DFT results

crystal	symmetry	case	theory	result
ZrAgIn	F-43m, cubic	-	DFT-HSE06	softest optical mode frequency at q = 0 (negative if unstable) 153.4 1/cm
Zr2CN4	P-3m1	-	MACE-MPA-0 (machine-learned potential)	softest optical mode frequency at q = 0 (negative if unstable) 117.1 1/cm
Pb2Hg2ZnS5	I-4m2	on the lattice of Cd2Hg2ZnS5	MACE-MPA-0 (machine-learned potential)	softest optical mode frequency at q = 0 (negative if unstable) -61.39 1/cm
SrMgTe2	R-3m, rhombohedral	-	PET-OMAD-S (machine-learned potential)	softest optical mode frequency at q = 0 (negative if unstable) 82.71 1/cm; average κL at 300 K 2.603 W/(m K); phonon thermal conductivity κph in the plane normal to c at 300 K 2.328 W/(m K); κph ∥ c at 300 K 3.154 W/(m K); κl,avg (300 K, no isotope scattering) 2.639 W/(m K)
SrPtSeO6	P312, trigonal	-	DFT-PBEsol	softest optical mode frequency at q = 0 (negative if unstable) 122.9 1/cm; average ε∞ 4.794; n∞ (orientational average) 2.190; birefringence (ne − no) -0.524
CuNb2Sb3	P-4m2, tetragonal	-1.5% strain applied along the [001] axis	DFT-HSE06	softest optical mode frequency at q = 0 (negative if unstable) 94.20 1/cm
V3Mo2	R-3m, rhombohedral	-0.75% strain applied along the [0001] axis	DFT-HSE06	softest optical mode frequency at q = 0 (negative if unstable) 208.1 1/cm
GaSb3As4	P-3m1	on the lattice of GaAl3As4	DFT-r2SCAN	softest optical mode frequency at q = 0 (negative if unstable) 63.62 1/cm
PdIn2	I4/mcm, tetragonal	-	PET-OMat-S (machine-learned potential)	softest optical mode frequency at q = 0 (negative if unstable) 63.14 1/cm
Sc2InAlN4	Pm, monoclinic	-	DFT-PBEsol	softest optical mode frequency at q = 0 (negative if unstable) 113.3 1/cm
Ag2CuSbTe4	I-42m, tetragonal	+1% strain applied along the [100] axis	DFT-r2SCAN	softest optical mode frequency at q = 0 (negative if unstable) 36.92 1/cm
SrCdH2O2F2	Pm, monoclinic	fixed CaCdH2O2F2 cell	DFT-PBEsol	softest optical mode frequency at q = 0 (negative if unstable) 46.02 1/cm; average ε∞ 2.829; n∞ (orientational average) 1.682
In4Al3As2Bi5	R3m, rhombohedral	-	DFT-PBEsol	softest optical mode frequency at q = 0 (negative if unstable) 16.46 1/cm
Ba2SF2	P-3m1	-	vdW-DF-C09	softest optical mode frequency at q = 0 (negative if unstable) 78.01 1/cm
cubic boron arsenide	-	+1.5% strain applied along the [001] axis	PET-MAD-S 1.6 (machine-learned potential)	softest optical mode frequency at q = 0 (negative if unstable) 667.6 1/cm
Ti3CuZn2	P4/mmm, tetragonal	-	DFT-PBEsol	softest optical mode frequency at q = 0 (negative if unstable) 107.2 1/cm
Pb2SrS3	Immm	-	PET-MAD-S 1.6 (machine-learned potential)	softest optical mode frequency at q = 0 (negative if unstable) 30.63 1/cm
Co2Al2Si	P-3m1, trigonal	+1% strain applied along the [0001] axis	DFT-HSE06	softest optical mode frequency at q = 0 (negative if unstable) 239.4 1/cm
Mg3AsCl3	Pm-3m, cubic	-	DFT-PBEsol	softest optical mode frequency at q = 0 (negative if unstable) 75.67 1/cm; average ε∞ 4.736; average κL at 300 K 2.198 W/(m K); κl,avg (300 K, no isotope scattering) 2.220 W/(m K); n∞ (orientational average) 2.176; birefringence (ne − no) 0.000
CsScS2	P63/mmc, hexagonal	-4.5% strain applied along the [1-100] axis	DFT (LDA)	softest optical mode frequency at q = 0 (negative if unstable) 53.55 1/cm
CoIr3Sb4Te4	R3, rhombohedral	under biaxial strain of +2.4% in the (0001) plane	DFT-r2SCAN	softest optical mode frequency at q = 0 (negative if unstable) 90.13 1/cm
Na2ZnSnSeTe3	Cm, monoclinic	-	DFT-r2SCAN	softest optical mode frequency at q = 0 (negative if unstable) 38.91 1/cm
KHI2	I4/mcm	+3% biaxial strain in the (001) plane	PET-OMat-S (machine-learned potential)	softest optical mode frequency at q = 0 (negative if unstable) 28.11 1/cm
Y2ScInN4	Cmmm, orthorhombic	-1% strain applied along the [010] axis	DFT-r2SCAN	softest optical mode frequency at q = 0 (negative if unstable) 94.96 1/cm
Ba2VO4	I4/mmm, tetragonal	under biaxial strain of +1% in the (100) plane	MACE-MPA-0 (machine-learned potential)	softest optical mode frequency at q = 0 (negative if unstable) 86.25 1/cm
monoclinic Ba2BiSbO6	-	-	DFT-r2SCAN	softest optical mode frequency at q = 0 (negative if unstable) 44.33 1/cm; average ε∞ 4.902; n∞ (orientational average) 2.214
Ga4C3	R-3m, rhombohedral	fixed Al4C3 cell	DFT-r2SCAN	softest optical mode frequency at q = 0 (negative if unstable) 96.60 1/cm
Sr2Ir2AlSi	P4mm	-4.5% biaxial strain in the (001) plane, other dimensions held	DFT-PBEsol	softest optical mode frequency at q = 0 (negative if unstable) 110.3 1/cm
rock-salt cadmium selenide	-	under biaxial strain of -1.2% in the (110) plane	vdW-DF-cx	softest optical mode frequency at q = 0 (negative if unstable) 101.7 1/cm
La2OSeF2	R-3m	-	DFT-PBEsol	softest optical mode frequency at q = 0 (negative if unstable) 55.66 1/cm; average ε∞ 5.027; n∞ (orientational average) 2.242; birefringence (ne − no) -0.056
YAl2GaN4	Pmm2, orthorhombic	-	PET-OMAD-S (machine-learned potential)	softest optical mode frequency at q = 0 (negative if unstable) 134.5 1/cm
NbIrCoAl	F-43m, cubic	-	DFT-HSE06	softest optical mode frequency at q = 0 (negative if unstable) 176.9 1/cm